Q: What does HSE06 on r2SCAN geometries give for an O atom (bonded to 3 Ga at 1.88 to 2.02 Å) in amorphous 1:4:1 indium-gallium-zinc oxide (no defects, quench #1) (remark: such values missed their lab check; a learned potential made the glass)?
A: The ¹⁷O quadrupolar coupling constant C_Q is 4.69 MHz.